First-principles data

When TiV2O7 (Pa-3) is calculated with r2SCAN meta-GGA, the maximum phonon frequency is 1050 1/cm, the mean phonon frequency is 395 1/cm, the first-moment Debye temperature is 757 K, the largest phonon DOS gap is 189 1/cm, the E_ZPE is 73.4 meV atom⁻¹ and the specific heat at constant volume at 298 K is 0.699 J/g·K.
When hole-type charge carriers in Pd2OF2 (I4_1/amd) is calculated with r²SCAN+SOC (remark: The undoped crystal's own electrons and holes change the coefficient by 10 μV/K or more up to 10¹⁹ per cm³ at 900 K, and the second set's often at heavier doping and lower temperature too. Those values, of which some even have their sign reversed, hang on the gap, and on giving electrons and holes the same relaxation time. r2SCAN usually makes a gap too narrow. HSE06 gives these bands a gap of 2.87 eV; The holes are so heavy that they may hop rather than move in bands, which the calculation assumes), the maximum power factor divided by relaxation time at room temperature is 20 ×10¹⁰ W/(m K² s), the maximum power factor divided by relaxation time at 600 K is 25 ×10¹⁰ W/(m K² s) and the maximum power factor divided by relaxation time at 900 K is 23 ×10¹⁰ W/(m K² s).
We ran r²SCAN+U on AlVO3 (P21/m) (at 600 K) and found that its median phonon mean free path for heat conduction is 21 nm, its median heat-carrier speed is 4.3 km/s and its median lifetime of the phonons responsible for heat conduction is 4.4 ps.
When the Sn(3d) photoemission peak of Y2AuSn (Amm2) (reference: white tin, in space group 141) is calculated with r2SCAN meta-GGA, the Fermi-level-referenced binding energy (BE) is 484.30 eV, the core-level binding energy shift is -0.60 eV, the initial-state CLS is -0.77 eV and the screening contribution to the core-level shift is 0.17 eV.
When Zn2PtO4 (P4_322) is calculated with HSE06 hybrid DFT, the electronic contribution to the dielectric constant is 4.85, the refractive index is 2.20, the birefringence Δn is 0.011, the below-gap reflectance is 0.141 and the high-frequency polarizability α∞ is 10.5 Å³ per formula unit.
When lithium niobite (LiNbO2) (at 600 kelvin) is calculated with r2SCAN meta-GGA, the phonon thermal conductivity (κph) is 8.5 W/(m·K), the lattice thermal conductivity without isotope scattering is 8.6 W/(m·K), the lattice contribution to the thermal conductivity with 100 nm grains is 7.5 W/(m·K), the phonon thermal diffusivity is 2.1 mm²/s, the ρc_v is 4.02 MJ/(m³ K) and the heat-capacity-weighted anharmonic linewidth-to-frequency ratio in percent is 4.5.
We ran HSE06+SOC on ZnSnSbP (Cc) and found that its conductivity-to-relaxation-time ratio (undoped, most conductive direction, 600 K) is 0.00082 ×10¹⁸ per Ω m s, its conductivity-to-relaxation-time ratio (undoped, most conductive direction, 900 K) is 0.033 ×10¹⁸ per Ω m s, its electrical conductivity divided by relaxation time (undoped, second-best conducting axis, 600 K) is 0.00042 ×10¹⁸ per Ω m s, its electrical conductivity divided by relaxation time (undoped, second-best conducting axis, 900 K) is 0.018 ×10¹⁸ per Ω m s, its undoped conductivity-to-relaxation-time ratio in the third most conductive principal direction at 600 K is 0.00023 ×10¹⁸ per Ω m s and its undoped conductivity-to-relaxation-time ratio in the third most conductive principal direction at 900 K is 0.011 ×10¹⁸ per Ω m s.
When PdSnF6 (P-31c) is calculated with HSE06 hybrid DFT, the electronic contribution to the dielectric constant is 2.46, the refractive index is 1.57, the birefringence Δn is 0.043, the below-gap reflectance is 0.049 and the high-frequency polarizability α∞ is 8.59 Å³ per formula unit.
When AgNbS3 (Cmcm) is calculated with r2SCAN meta-GGA, the ΔEf is -0.8 eV/atom.
We ran r2SCAN meta-GGA on SrNiGe3 (I4mm) and found that its ρ (I ∥ a) at room temperature is 18 uOhm cm and its resistivity ρc at room temperature is 28 uOhm cm.
When Al2GeTe (I-42d) is calculated with HSE06+SOC, the undoped electrical conductivity over relaxation time along the a axis at 900 K is 0.0011 ×10¹⁸ per Ω m s and the relaxation-time-normalized electrical conductivity of the undoped crystal parallel to the c axis at 900 K is 0.00076 ×10¹⁸ per Ω m s.
We ran r²SCAN+U on Ti3GeO7 (P2_1/m) (remark: has imaginary modes) and found that its minimum phonon frequency (negative if imaginary) is -160 1/cm, its maximum phonon frequency is 980 1/cm and its highest longitudinal-optic mode frequency at the Brillouin zone centre is 959 1/cm.